Computed values

Compound, Space group, System, Theory, Remark, Result
F-43m GaP host with magnesium incorporated at 3.12% of the gallium lattice positions (7.7×10²⁰ cm⁻³), -, "periodic array of neutral dopants, at the undoped r2SCAN lattice", r2SCAN, not checked against measurements, mean linear lattice strain if the cell were freed 0.176 %; linear lattice strain per dopant density 2.29 Å³; calculated change in the band gap from the dopants' lattice strain alone 0.009 eV
amorphous indium zinc oxide with an atomic In:Zn ratio of 1:3, -, "Zn atom (neighbours O at 1.80, 1.86 and 2.05 Å; nearest metal Zn at 3.01 Å; 2.32 Å from the defect) at an O vacancy (charge +2; the missing O was bonded to 1 In and 3 Zn; nearest metals Zn at 2.3 Å, Zn at 2.3 Å, Zn at 2.5 Å, In at 2.5 Å and Zn at 3.1 Å)", r2SCAN, "such values missed their lab check; a learned potential made the glass; includes a lasting rearrangement of the glass; the sign means little, as η is near 1", quadrupole coupling C_Q of ⁶⁷Zn 49.6 MHz; field-gradient asymmetry η 0.93
clean Ge(001) 2×1, -, "reaction GeH3SiH3(g) → GeH3* + SiH3* (dissociative adsorption; the two halves go to facing atoms of two dimer rows) at whichever two nearby dimer atoms give the lowest path (bare Ge and bare Ge), 2.56 nm² cell", HSE06-D3(BJ)//r²SCAN+rVV10, not checked against measurements, "adsorption energy before reaction (negative if bound) -0.78 eV; reaction energy (from the separated reactants to the product) -1.67 eV; reaction energy (from the separated reactants to the product, at the best site found) -2.13 eV"
amorphous indium zinc oxide with an atomic In:Zn ratio of 1:2, -, "O atom (bonded to 1 In and 3 Zn; 3.28 Å from the defect) at an O vacancy holding one H (charge -1; as H on metal; the missing O was bonded to 5 Zn; nearest metals Zn at 1.8 Å, Zn at 1.9 Å, Zn at 2.1 Å, Zn at 2.2 Å and Zn at 2.3 Å)", r2SCAN, "such values missed their lab check; a learned potential made the glass; it may ionize in a larger cell; metals trap two of the electrons, and in HSE06 such forms are almost never as stable as charge +1", quadrupole coupling C_Q of ¹⁷O -1.60 MHz; field-gradient asymmetry η 0.24
SiC, F-43m, "interstitial N at the Si core of the 90° Shockley partial, Burgers vector 1/6⟨112⟩, line along ⟨110⟩, glide plane (111), core structure: glide set, with the double-period reconstruction, one defect per 12.3 Å of line", r2SCAN, -, "distance from N to its nearest atom (at the core, charge +1) 1.50 Å; Löwdin charge of N (at the core, charge +1) -0.72 e; distance of its best site from the core's centre (charge +1) 1.2 Å; excess Voronoi volume of its best site in the clean core (charge +1) 4.6 %"
6-atom Al cluster on θ-TaN(0001) with a full layer of NH in the sites of the next N, -, unreacted with the surface, PBEsol, "the same calculation in r2SCAN+rVV10 missed its lab check; rests on an intact structure that is metastable against reacting with the surface; the flat form may be barely stable, or a saddle; an idealized termination", energy of the heaped or upright form less the flat-lying form -2.88 eV
oxidation of the Si–Ge bond in Si(GeH3)2(OH)-GeH3 (a cluster model of SiGe) by aqueous H2O2 in the presence of F⁻, -, "3 further explicit waters, etchant at 1 mol/L, its parts already together, multistep oxidation", r²SCAN-D4/SMD//B3LYP-D4, this method missed its lab check; ωB97M-V's barriers for Ge and SiGe are far above those from measured etch rates, "Gibbs energy barrier at 25 °C (largest rise from the reactants or any minimum reached first) 53.4 kJ/mol; log10 of the Eyring rate per bond in s⁻¹ (25 °C, 1 mol/L of preassociated etchant) 3.4"
a-InGaZnO4 terminated by OH at an areal density of 6.9 nm⁻², -, "band of the bend of OH bonded to Ga and In (mixed with the Al-O stretch of O bonded to Al and two Zn; the 3rd highest in wavenumber of 3 such; one mode per cell) at the reacting site after the step O-H* + O-AlCl2* → (O)2AlCl* + HCl (earlier: AlCl3 monomer binds at O-H and loses Cl as HCl), 1.2 nm² cell", PBEsol, "such values missed their lab check in r2SCAN+rVV10; one small patch, and a learned potential made the glass; other bonds also changed, which the equation doesn't show; the product may have lower forms", harmonic wavenumber 785 cm-1
SiH3SiH2SiH2* dissociation into SiH3SiH2* + SiH2* on the silicon-terminated (210) surface of HfSi (b < c < a setting), -, -, harmonic transition-state theory on r²SCAN+rVV10//rev-vdW-DF2, the same calculation in rev-vdW-DF2 missed its lab check on barriers; an adsorbate has partly split; the saddle has no imaginary mode on a rigid slab, "log10 of the forward rate constant in s⁻¹ (200 °C) 10.7; log10 of the forward rate constant in s⁻¹ (300 °C) 11.1; log10 of the forward rate constant in s⁻¹ (400 °C) 11.4; log10 of the backward rate constant in s⁻¹ (300 °C, per site at unit coverages) 7.9"
P_Sc at the CSL interface between Al3Sc(111) and 3C-SiC(111) with Si termination of the 3C-SiC, -, "one solute atom per 1.16 nm², matched at 4:13 surface cells, rotated by 13.9°, SiC strained by 4.1% and 4.1%", r2SCAN, "not checked against measurements; an idealized interface, with no sites tried inside the SiC", segregation energy from a substitutional site in bulk Al3Sc (negative if bound) (most stable site) -2.11 eV
(101) surface of α-cristobalite SiO2 with 4.9 NH2 groups per nm², -, "band of the wag of NH2 bonded to Hf and Si (mixed with the rock of NH2 bonded to Si; Si-N stretch of NH2 bonded to Si; the lower in wavenumber of 2 such; one mode per cell) at the reacting site after the step N-H* + HfCl4 → N-HfCl3* + HCl, 1.6 nm² cell", PBEsol, "not checked against measurements; one of several forms of this termination; the product may have lower forms; rough, from few k-points", "infrared intensity (per cell, summed over both in-plane directions) 290 km/mol"
"bare tetragonal SrTiO3(001), TiO2-ended", -, "ordered monolayer of the phosphonic acid C18H39O3P (R-PO(OH)2 → RPO3H* + H*, R = octadecyl, H* on a surface anion), 2.2 molecules per nm², 2 per cell", BEEF-vdW on rev-vdW-DF2 geometries, this kind of calculation missed its lab check; such changes were mostly too negative, "change in work function on coating (the step in the vacuum level, with no band bending) -0.59 eV"
H-capped Si0.5Ge0.5(100)-(2×1) surface (one H per dimer atom) in which 6.5 H per nm² have been exchanged for F, -, "recoil ejection of Si from the surface, kick along the outward normal to the Si atom and not to its ligands, which has 3 Si-F and 1 Si-Ge bonds to the surface or its ligands and lies 0.98 Å below the highest atom, 1.22 nm² cell at 0 K", r²SCAN molecular dynamics, not checked against measurements, outward kinetic energy left to the SiF3 once it has escaped (estimated after a recoil of 5.487 eV) 0.92 eV; outward kinetic energy left to the SiF3 once it has escaped (estimated after a recoil of 5.665 eV) 1.18 eV; outward kinetic energy left to the SiF3 once it has escaped (estimated after a recoil of 7.314 eV) 1.90 eV; outward kinetic energy left to the SiF3 once it has escaped (estimated after a recoil of 12.19 eV) 2.82 eV
gas-phase ligand exchange between SiBr4 and SiCl4 to form SiBr3Cl and SiBrCl3, -, -, ωB97M-V//ωB97X-D3(BJ), -, Eckart tunneling factor at the highest transition state (100 °C) 1; Eckart tunneling factor at the highest transition state (200 °C) 1; Eckart tunneling factor at the highest transition state (300 °C) 1; Eckart tunneling factor at the highest transition state (400 °C) 1
"bare (010) surface of NiSi (space group Pnma, b < a and b < c)", -, "surface Ni atom (bonded to 4 Si, and to Cl and W of the adsorbate; 0.3 Å above the adsorbate-free surface's top heavy atom) beside reacted WCl5 (split into Cl4W (on Ni and Si) and Cl (on Si)), coverage 0.89 per nm²", r²SCAN ΔSCF on r²SCAN+rVV10 geometries, "its lab check passed, but had no case like this; the thin slab distorts; the surface is metastable, as it has a lower form; other products may be lower", core-level Ni 2p3/2 binding-energy shift (relative to the substrate's own line) -0.74 eV; initial-state part of the Ni 2p3/2 shift (relative to the substrate's own line) -0.69 eV; final-state (screening) part of the Ni 2p3/2 shift (relative to the substrate's own line) -0.05 eV
SnS-type SnGeSSe monolayer with Ge and Se on top and Sn and S on the bottom, -, relaxed from a polar start, r2SCAN, not checked against measurements, effective charge of a metal atom over its polar displacement 4.3 e
wurtzite-type AlN with zinc substituted on 16.7% and hafnium on 16.7% of the cation sites, -, "(0001) film at 0% biaxial strain, one quasi-random Al32Zn8Hf8N48 cell, uniform polarization reversal through the layered hexagonal structure", LDA, the same calculation in r2SCAN+rVV10 missed its lab check; real films switch at far lower fields, intrinsic coercive field from the path's steepest slope (forward) 25.9 MV/cm; intrinsic coercive field from the path's steepest slope (backward) 25.7 MV/cm
Al(C2H5)2(dmap) adsorbed on Al/Cu-terminated η2-CuAl(001) (axes b < c < a), -, dmap: 1-dimethylamino-2-propoxide, r²SCAN+rVV10//rev-vdW-DF2, the same calculation in rev-vdW-DF2 missed its lab check on binding energies, harmonic free energy of adsorption at 10 Pa (200 °C) -0.86 eV; harmonic free energy of adsorption at 10 Pa (300 °C) -0.55 eV; harmonic free energy of adsorption at 10 Pa (400 °C) -0.25 eV
perovskite SrHfO3 with 1 substitutional Zn_Hf and 1 V_O in 8 formula units, -, "lowest arrangement found, stress-free, space group P1, pseudocubic axes a ≤ b ≤ c, single domain at 0 K and fixed strain", r²SCAN+rVV10 with PBEsol's Born charges and ε∞, this method missed its lab check, lowest principal static permittivity 21.6; middle principal static permittivity 25.5; highest principal static permittivity 27.9
hexagonal La2O3, No. 164, "Ge_La-Si_La complex, charge 0, C1 but nearly Cs symmetry, further mode above the host's phonon bands: the only one, largest on an O with 1 Ge, 3 La and 4 O as neighbours", r2SCAN, -, harmonic wavenumber 564 cm-1
"oxygen vacancy with Cl added, close to the interface between SiO2 and Si(001) (model 2)", -, 0.8 Å into the Si from interface 1, HISS, one site in one model; the passivant doesn't stay bonded at the defect; the same calculation in HSE06 missed its lab check, transition level above valence band of Si (+1/-1) 0.93 eV
TiSi, No. 62, "(100) face, FeB-type structure, axes b < c < a, 19.5 Å slab, with a stepped cut in a cell of 4.99 × 7.26 Å, on one of the slab's two faces, for the outermost Ti atom", r2SCAN, r2SCAN probably overstates the clean faces' magnetism, Bader charge 1.08 e; shortest Ti-Si distance 2.523 Å; atomic magnetic moment 0.69 μB
"fluorinated monoclinic HfO2(-111), with 18.3 F per nm²", -, "reaction Hf(CH3CN)2* + 4 F* → Hf vacancy + HfF4(CH3CN)2(g) at a top Hf atom (originally bonded to 6 F; already out on the surface, 6.3 Å from its lattice site), in a rebuilt form of the surface, 1.31 nm² cell", HSE06-D3(BJ)//r²SCAN+rVV10, "not checked against measurements; the surface has many rebuilt forms, and lower ones may exist; the surface is metastable, as it has a lower form", desorption energy of the etch product 4.01 eV
gaseous AlH(CF3), -, name: hydrido(trifluoromethyl)aluminium, binary-encounter-Bethe (BEB) theory on Hartree-Fock orbitals with an ωB97M-V threshold, this method missed its lab check, peak total electron-impact ionization cross section 7.42 Å²